## clean silicon (001) 2×1 surface under an equibiaxial in-plane strain of +3.0%, reaction PH3(g) → PH2* + H* (dissociative adsorption) at the two atoms of one dimer (bare Si and bare Si), 2.51 nm² slab cell
r2SCAN+rVV10 results
P-Si distance at the transition state (a bond that the reaction forms): 2.28 Å
H-Si distance at the transition state (a bond that the reaction forms): 2.07 Å
P-H distance at the transition state (a bond that the reaction breaks): 1.56 Å
lower bound on the transition state's imaginary frequency: 906 cm-1

## oxygen in-diffusion at Rh(110), 1.6 × 10¹⁴ O atoms/cm², from the preferred adsorption site to the preferred site up to 2.15 Å below the surface
BEEF-vdW on rescaled rev-vdW-DF2 geometries results
overall barrier (without zero-point energy): 3.51 eV

## clean (100)-oriented TiN surface, reaction InMe3 → C3H8In* + H* (by C-H scission, on the surface's metal atoms; InMe3 = trimethylindium), lateral cell area: 1.16 nm²
r2SCAN+rVV10 results
C-H distance at the transition state (a bond that the reaction breaks): 1.72 Å
lower bound on the transition state's imaginary frequency: 811 cm-1

## dangling bond of N3≡Ga• type near the SiO₂ interface with both polar faces of GaN, 0.7 Å into the GaN from interface 1, the Ga face, (0001), of GaN against SiO2, total charge 0, reaction: Ga-H + H2O → Ga-OH + H2
r2SCAN+rVV10 results
remark: one path at one site in one model; an end point may not be fully relaxed; more than one step, with one saddle converged; not checked against measurements
forward barrier: 2.63 eV

## gas-phase dissociative electron attachment e⁻ + SnHEt2 → SnEt2⁻ + H
B2GP-PLYP-D3(BJ)//ωB97X-D3(BJ) results
remark: not checked against measurements
thermochemical threshold energy at 0 K: 1.08 eV

## PF₃⁻ + Mo(CO) fragmentation channel of gas-phase Mo(CO)(PF₃)⁻
ωB97M-V//ωB97X-D3(BJ) results
remark: not checked against measurements
dissociation energy at 0 K: 3.18 eV

## PtAl2 (space group Fm-3m), interstitial Pt
r2SCAN + transition-state theory with r2SCAN vibrations results
remark: this method missed its lab check on diffusion in compounds
log10 of the defect's own diffusion coefficient in cm²/s at 300 °C: -23.9

## hafnium nitride HfN (space group No. 225), Mo randomly substituted for Hf, c = 2.9/100 per lattice site, or 6% relative to Hf sites only
r2SCAN on PBEsol geometries results
density of states at the Fermi level: 0.28 states/(eV atom)

## β-Si₃N₄(0001), surface coverage 6.0 NH₂ nm⁻² and 6.0 NH nm⁻², reaction Hf-N-H* + Si2Cl6 → Hf-N-Si(SiCl3)Cl2* + HCl (next cycle's ligand exchange; following N-H* + HfCl4 → N-HfCl3* + HCl and then N-HfCl3* + NH3 → N-HfCl2(NH2)* + HCl and then N-HfCl2(NH2)* + NH3 → N-HfCl(NH2)2* + HCl and then N-HfCl(NH2)2* + NH3 → N-Hf(NH2)3* + HCl; the grafted Hf is bonded to one N and two NH2 of the surface; SiCl3 = trichlorosilyl), 1.50 nm² slab cell
ωB97M-V//r2SCAN+rVV10 results
remark: not checked against measurements
adsorption energy before reaction (negative if bound): -1.93 eV
reaction energy (from the separated reactants to the separated products): -0.73 eV
reaction energy (from the separated reactants to the separated products, at the best site found): -1.36 eV

## sublimation 1/3 Cu3(C5HF6N2)3(s) → CuC5F6HN2(g) (C5HF6N2 has SMILES FC(F)(F)c1cc(C(F)(F)F)[n-]n1), molecular solid, space group: P1̄, formula units per primitive cell: 2
rev-vdW-DF2 results
remark: this method missed its lab check on differences between like compounds; this functional's sublimation energies depend on the pseudopotentials
static sublimation energy (no vibrations): 302.2 kJ/mol
sublimation enthalpy at 298 K: 293.8 kJ/mol

## gaseous SiH3(SH), name: (sulfanyl)silane
ωB97M-V//ωB97X-D3(BJ) results
remark: the ion is at best metastable
Si 3p share of the extra electron's orbital in the relaxed anion: 46 %
S 3p share of the extra electron's orbital in the relaxed anion: 25 %
Si 3s share of the extra electron's orbital in the relaxed anion: 14 %
H 1s share of the extra electron's orbital in the relaxed anion: 10 %
root-mean-square radius of the extra electron's orbital in the relaxed anion: 2.3 Å

## first intermediate in the cleavage of the Si–O bond of the SiO₂ cluster model Si(OSiH₃)₃-OSiH₃ by H₃PO₄ in aqueous solution, 3 further explicit waters, etchant at 1 mol/L, associative path; at this point: adduct
B3LYP-D4/C-PCM results
Si-O distance (bond to the leaving group): 1.693 Å

## the gas-phase dissociation FeCpCl(CO)2⁺ → FeCpCl(CO)⁺ + CO
ωB97M-V//ωB97X-D3(BJ) results
remark: not checked against measurements
dissociation energy at 0 K: 0.79 eV

## a free-standing (110) film of 6 cation layers cut from tetragonal (P42/nmc) HfO2, indexed on a 3.6 × 3.6 × 5.2 Å cell, bare, held to its symmetry
PBEsol on r2SCAN+rVV10 geometries results
remark: not checked against measurements
energy of the crystal that it was cut from relative to the bulk monoclinic (P21/c) phase: 134.8 meV per cation

## amorphous mixed oxide of indium, gallium and zinc in the atomic proportions 1:3:6, Ga atom (neighbours O at 1.81, 1.84 and 1.85 Å; H at 1.73 Å; nearest metal Zn at 2.95 Å; 1.73 Å from the defect) at an O vacancy holding two H (charge +2; as one H on metal and a hydroxyl; the missing O was bonded to 1 In, 1 Ga and 2 Zn; nearest metals Ga at 1.9 Å, Zn at 2.0 Å, Zn at 2.2 Å, In at 3.1 Å and Ga at 3.5 Å)
r2SCAN results
remark: such values missed their lab check; a learned potential made the glass
quadrupole coupling C_Q of ⁷¹Ga: 26.6 MHz
field-gradient asymmetry η: 0.18

## sodium platinum boride NaPt₃B (space group No. 191), after r2SCAN structural relaxation
r2SCAN results
product ρλ of resistivity and mean free path (constant mean free path, along a): 13.9 ×10⁻¹⁶ Ω m²
product ρλ of resistivity and mean free path (constant mean free path, along c): 12.4 ×10⁻¹⁶ Ω m²
product ρλ of resistivity and mean free path (constant mean free path, from the conductivity's mean over directions): 13.4 ×10⁻¹⁶ Ω m²